Relaxed structures from a DFT study of the aqueous cleavage of the Si-O bond of Si(OSiH3)F2-OSiH3 (a cluster model of SiO2) by F⁻; 4 further explicit waters

They can include metastable forms and fragments. Learned potentials proposed many of the starting structures.

The reactants' complex (3 F, 14 H, 6 O and 3 Si atoms, charge -1, singlet), relaxed in B3LYP-D4 in a continuum of water:
26
pbc="F F F"
F -0.907 -2.6 0.314
Si -0.489 -1.824 1.646
F -0.621 -3.011 2.73
O -1.566 -0.74 2.127
Si -2.041 0.847 2.009
O 1.061 -1.426 1.697
Si 2.208 -0.296 1.294
F -0.331 -0.014 -0.205
O 0.289 2.415 -0.905
O 0.771 -1.236 -2.27
O 1.545 1.328 -3.181
O -2.505 -0.306 -1.708
H -2.831 1.075 0.783
H -2.905 1.084 3.19
H -0.874 1.751 2.075
H 1.733 1.069 1.598
H 3.381 -0.606 2.145
H 2.592 -0.426 -0.126
H 0.903 2.761 -0.24
H 0.049 1.504 -0.58
H 1.543 -1.73 -1.958
H 0.382 -0.828 -1.454
H 1.343 0.392 -2.964
H 1.16 1.816 -2.419
H -1.711 -0.196 -1.128
H -2.178 -0.806 -2.47

The products' complex (3 F, 14 H, 6 O and 3 Si atoms, charge -1, singlet), relaxed in B3LYP-D4 in a continuum of water:
26
pbc="F F F"
F -0.064 2.13 1.987
Si -1.103 0.935 1.353
F -2.214 -0.257 0.767
O -1.007 1.583 -0.172
Si -0.528 3.022 -0.81
O 2.063 -0.729 0.25
Si 2.681 0.41 -0.78
F -2.29 1.469 2.353
O -0.595 -2.913 1.721
O -1.658 -1.332 -1.688
O 0.496 -2.838 -0.799
O -0.046 -0.248 1.856
H 0.916 3.278 -0.6
H -0.797 2.962 -2.267
H -1.307 4.139 -0.218
H 3.849 -0.22 -1.438
H 1.687 0.798 -1.812
H 3.106 1.624 -0.041
H 1.339 -0.477 0.885
H -0.237 -2.316 -1.204
H -1.896 -0.901 -0.839
H -1.392 -0.6 -2.266
H -1.531 -3.158 1.664
H 1.14 -2.157 -0.51
H -0.245 -3.019 0.8
H -0.368 -1.185 1.809

An intermediate (3 F, 14 H, 6 O and 3 Si atoms, charge -1, singlet), relaxed in B3LYP-D4 in a continuum of water:
26
pbc="F F F"
F -3.224 1.094 0.104
Si -1.607 0.816 0.104
F -1.377 2.523 0.258
O -0.767 0.82 -1.336
Si 0.024 2.024 -2.157
O -0.814 0.567 1.55
Si -0.16 1.623 2.649
F -1.908 -0.836 -0.048
O 2.509 -0.833 -0.372
O 0.786 -1.79 1.602
O 0.476 -1.617 -2.076
O -0.078 -3.642 -0.236
H 1.109 2.609 -1.336
H -0.911 3.086 -2.593
H 0.617 1.379 -3.352
H 0.953 2.401 2.055
H -1.188 2.542 3.19
H 0.371 0.788 3.752
H 1.846 -1.068 -1.068
H 2.538 0.136 -0.369
H 1.473 -1.43 0.994
H 0.11 -1.082 1.621
H -0.116 -0.877 -1.826
H 0.195 -2.37 -1.507
H -1.02 -3.831 -0.11
H 0.164 -3.033 0.508

An intermediate (3 F, 14 H, 6 O and 3 Si atoms, charge -1, singlet), relaxed in B3LYP-D4 in a continuum of water:
26
pbc="F F F"
F -0.516 -2.069 -1.97
Si 0.073 -1.305 -0.573
F 0.029 -2.79 0.284
O -1.492 -0.878 0.026
Si -2.62 -1.624 0.924
O 0.191 0.26 -1.369
Si -1.009 1.356 -1.561
F 1.684 -1.626 -1
O 2.677 1.15 -1.89
O 3.14 0.754 0.757
O -0.646 1.203 2.455
O 0.823 -0.538 1.025
H -3.102 -2.891 0.309
H -2.146 -1.939 2.3
H -3.787 -0.71 1.049
H -2.201 0.819 -2.266
H -0.443 2.442 -2.41
H -1.454 1.992 -0.293
H 1.709 -0.083 0.922
H -1.302 1.619 1.872
H 3.904 0.168 0.872
H 3.106 0.953 -0.215
H 2.574 2.079 -2.144
H -1.172 0.761 3.14
H 1.749 0.809 -1.763
H 0.232 0.09 1.521

An intermediate (3 F, 14 H, 6 O and 3 Si atoms, charge -1, singlet), relaxed in B3LYP-D4 in a continuum of water:
26
pbc="F F F"
F -1.308 -0.301 2.495
Si -0.403 -0.156 1.071
F -1.221 -1.452 0.31
O 0.563 1.172 1.623
Si 1.123 1.699 3.055
O 0.723 -0.051 -0.516
Si 2.051 0.979 -0.609
F 0.731 -1.286 1.658
O -2.442 0.494 -2.175
O -0.726 -3.398 -1.496
O -0.209 -0.954 -2.716
O -1.553 0.909 0.302
H 0.049 2.329 3.87
H 1.732 0.612 3.868
H 2.167 2.724 2.796
H 3.043 0.663 0.435
H 2.64 0.669 -1.937
H 1.666 2.405 -0.596
H -0.387 -1.894 -2.481
H -2.147 0.655 -1.231
H 0.082 -3.897 -1.3
H -0.856 -2.809 -0.723
H 0.364 -0.44 -1.402
H -1.089 -0.5 -2.656
H -3.266 -0.009 -2.101
H -1.327 1.836 0.455

An intermediate (3 F, 14 H, 6 O and 3 Si atoms, charge -1, singlet), relaxed in B3LYP-D4 in a continuum of water:
26
pbc="F F F"
F -0.465 2.203 0.576
Si -0.872 0.565 0.384
F -1.274 -1.127 0.173
O -0.505 0.662 -1.257
Si -0.764 -0.419 -2.484
O -2.432 0.872 0.884
Si -3.772 -0.068 1.052
F 3.68 -1.224 0.467
O 1.921 1.997 -1.658
O 2.786 0.975 0.706
O 1.412 -2.392 1.558
O 0.337 0.157 1.465
H 0.074 -1.633 -2.34
H -2.192 -0.8 -2.58
H -0.37 0.279 -3.732
H -4.188 -0.673 -0.237
H -4.86 0.823 1.527
H -3.574 -1.143 2.056
H 0.547 -0.803 1.54
H 2.275 -2.091 1.204
H 2.593 1.391 -0.176
H 1.882 0.777 1.076
H 1.003 1.661 -1.544
H 1.606 -2.71 2.453
H 1.839 2.962 -1.654
H 3.313 -0.24 0.541

An intermediate (3 F, 14 H, 6 O and 3 Si atoms, charge -1, singlet), relaxed in B3LYP-D4 in a continuum of water:
26
pbc="F F F"
F -0.165 2.046 1.482
Si 0.033 1.498 -0.137
F 0.915 2.882 -0.54
O -1.054 -0.014 0.502
Si -1.936 -0.044 1.931
O 1.46 0.594 0.344
Si 2.368 0.749 1.7
F -1.439 2.241 -0.528
O 1.813 -1.925 -0.696
O -1.696 -0.734 -3.012
O -0.901 -2.202 -0.811
O 0.062 0.798 -1.718
H -2.743 -1.286 1.858
H -1.053 -0.107 3.113
H -2.83 1.128 1.998
H 1.687 0.219 2.908
H 2.771 2.154 1.963
H 3.603 -0.053 1.49
H -0.993 -0.896 -0.029
H 0.084 -2.236 -0.896
H -1.109 -0.07 -2.554
H -2.599 -0.402 -2.894
H 2.315 -1.846 -1.521
H -1.229 -1.869 -1.679
H 1.729 -1.001 -0.354
H 0.907 0.376 -1.922
